Within r2SCAN, Cu4Ti7S16 (R3m) is found to have a Cu 3d PDOS at EF (states/eV/Cu atom) of 0.22, a Ti 3d PDOS at EF (states/eV/Ti atom) of 0.11 and a S 3p PDOS at EF (states/eV/S atom) of 0.077.
MgHf6Rh5 (Immm) was studied in r2SCAN, where its Hf 5d PDOS at EF (states/eV/Hf atom) equals 0.61 and its Rh 4d PDOS at EF (states/eV/Rh atom) equals 0.40.
Within r2SCAN, Sc5Pd4Ga (P4/mmm, #123) is found to have a Sc 3d PDOS at EF (states/eV/Sc atom) of 0.70, a Pd 4d PDOS at EF (states/eV/Pd atom) of 0.20, a Ga 4s PDOS at EF (states/eV/Ga atom) of 0.026 and a Ga 4p PDOS at EF (states/eV/Ga atom) of 0.24.
Within r2SCAN, Sc5P4S (I4/m, #87) is found to have a Sc 3d PDOS at EF (states/eV/Sc atom) of 0.30, a P 3p PDOS at EF (states/eV/P atom) of 0.056 and a S 3p PDOS at EF (states/eV/S atom) of 0.035.
IrPdAl2 (Fm-3m, #225) was studied in r2SCAN, where its Ir 5d PDOS at EF (states/eV/Ir atom) equals 0.57, its Pd 4d PDOS at EF (states/eV/Pd atom) equals 0.32 and its Al 3p PDOS at EF (states/eV/Al atom) equals 0.23.
Within r2SCAN, La6PtZn5 (Cmmm) is found to have a La 5d PDOS at EF (states/eV/La atom) of 1.08, a La 4f PDOS at EF (states/eV/La atom) of 0.12, a Pt 5d PDOS at EF (states/eV/Pt atom) of 0.14 and a Zn 3d PDOS at EF (states/eV/Zn atom) of 0.015.
Pd6In2H (Fm-3m, #225) was studied in r2SCAN, where its Pd 4d PDOS at EF (states/eV/Pd atom) equals 0.47, its In 5s PDOS at EF (states/eV/In atom) equals 0.15, its In 5p PDOS at EF (states/eV/In atom) equals 0.099 and its H 1s PDOS at EF (states/eV/H atom) equals 0.065.
Within r2SCAN, Ho4Rh7Ge6 (Im-3m, #229) is found to have a Ho 5d PDOS at EF (states/eV/Ho atom) of 0.54, a Rh 4d PDOS at EF (states/eV/Rh atom) of 0.47, a Ge 4s PDOS at EF (states/eV/Ge atom) of 0.032 and a Ge 4p PDOS at EF (states/eV/Ge atom) of 0.34.
Within r2SCAN, CuAgAuAl (F-43m, #216) is found to have a Cu 3d PDOS at EF (states/eV/Cu atom) of 0.094, an Ag 4d PDOS at EF (states/eV/Ag atom) of 0.050, an Au 5d PDOS at EF (states/eV/Au atom) of 0.077 and an Al 3p PDOS at EF (states/eV/Al atom) of 0.40.
Ni3(P2O7)2 (P21/c, #14) was studied in r2SCAN+U, where its Ni 3d PDOS at EF (states/eV/Ni atom) equals 0.11, its P 3p PDOS at EF (states/eV/P atom) equals 0.003 and its O 2p PDOS at EF (states/eV/O atom) equals 0.057.
Within r2SCAN+U, Sr3Ca5Mn7FeO24 (Cm, #8) is found to have a Sr 4d PDOS at EF (states/eV/Sr atom) of 0.002, a Ca 3d PDOS at EF (states/eV/Ca atom) of 0.002, a Mn 3d PDOS at EF (states/eV/Mn atom) of 0.021, a Fe 3d PDOS at EF (states/eV/Fe atom) of 0.20 and an O 2p PDOS at EF (states/eV/O atom) of 0.046.
Ca2Pd4InGe3 (P-4m2) was studied in r2SCAN, where its Ca 3d PDOS at EF (states/eV/Ca atom) equals 0.39, its Pd 4d PDOS at EF (states/eV/Pd atom) equals 0.27, its In 5s PDOS at EF (states/eV/In atom) equals 0.057, its In 5p PDOS at EF (states/eV/In atom) equals 0.48, its Ge 4s PDOS at EF (states/eV/Ge atom) equals 0.039 and its Ge 4p PDOS at EF (states/eV/Ge atom) equals 0.55.
Within r2SCAN, V5Ru6Pd (Immm, #71) is found to have a V 3d PDOS at EF (states/eV/V atom) of 0.90, a Ru 4d PDOS at EF (states/eV/Ru atom) of 0.51 and a Pd 4d PDOS at EF (states/eV/Pd atom) of 0.40.
Sc5CoNi4 (P4/mmm, #123) was studied in r2SCAN, where its Sc 3d PDOS at EF (states/eV/Sc atom) equals 0.49, its Co 3d PDOS at EF (states/eV/Co atom) equals 0.27 and its Ni 3d PDOS at EF (states/eV/Ni atom) equals 0.48.
Within r2SCAN, W5Mo6Cr (Immm, #71) is found to have a W 5d PDOS at EF (states/eV/W atom) of 0.34, a Mo 4d PDOS at EF (states/eV/Mo atom) of 0.52 and a Cr 3d PDOS at EF (states/eV/Cr atom) of 0.66.
Within r2SCAN, RbPb2F7 (Cmmm, #65) is found to have a Pb 6s PDOS at EF (states/eV/Pb atom) of 0.53, a Pb 6p PDOS at EF (states/eV/Pb atom) of 0.032 and a F 2p PDOS at EF (states/eV/F atom) of 0.16.
Within r2SCAN, MgAgGa3 (P21/m, #11) is found to have an Ag 4d PDOS at EF (states/eV/Ag atom) of 0.041, a Ga 4s PDOS at EF (states/eV/Ga atom) of 0.074 and a Ga 4p PDOS at EF (states/eV/Ga atom) of 0.27.
Mg6Ga5Al (Immm, #71) was studied in r2SCAN, where its Ga 4s PDOS at EF (states/eV/Ga atom) equals 0.080, its Ga 4p PDOS at EF (states/eV/Ga atom) equals 0.41 and its Al 3p PDOS at EF (states/eV/Al atom) equals 0.37.
LaCuGe (I41md) was studied in r2SCAN, where its La 5d PDOS at EF (states/eV/La atom) equals 1.06, its La 4f PDOS at EF (states/eV/La atom) equals 0.089, its Cu 3d PDOS at EF (states/eV/Cu atom) equals 0.13, its Ge 4s PDOS at EF (states/eV/Ge atom) equals 0.008 and its Ge 4p PDOS at EF (states/eV/Ge atom) equals 0.41.
Ca3Rh2In2 (Pbcm, #57) was studied in r2SCAN, where its Ca 3d PDOS at EF (states/eV/Ca atom) equals 0.27, its Rh 4d PDOS at EF (states/eV/Rh atom) equals 0.42, its In 5s PDOS at EF (states/eV/In atom) equals 0.045 and its In 5p PDOS at EF (states/eV/In atom) equals 0.74.
Within r2SCAN, W2Mn3Si (R-3m, #166) is found to have a W 5d PDOS at EF (states/eV/W atom) of 0.59, a Mn 3d PDOS at EF (states/eV/Mn atom) of 0.60 and a Si 3p PDOS at EF (states/eV/Si atom) of 0.085.
Within r2SCAN, Y3Mg2Au4 (Amm2, #38) is found to have an Y 4d PDOS at EF (states/eV/Y atom) of 1.09 and an Au 5d PDOS at EF (states/eV/Au atom) of 0.057.
Within r2SCAN, DyMn2Si2 (I4/mmm, #139) is found to have a Dy 5d PDOS at EF (states/eV/Dy atom) of 0.31, a Mn 3d PDOS at EF (states/eV/Mn atom) of 0.59 and a Si 3p PDOS at EF (states/eV/Si atom) of 0.10.
Mn2Ga2Si (P-3m1, #164) was studied in r2SCAN, where its Mn 3d PDOS at EF (states/eV/Mn atom) equals 0.66, its Ga 4s PDOS at EF (states/eV/Ga atom) equals 0.028, its Ga 4p PDOS at EF (states/eV/Ga atom) equals 0.21 and its Si 3p PDOS at EF (states/eV/Si atom) equals 0.15.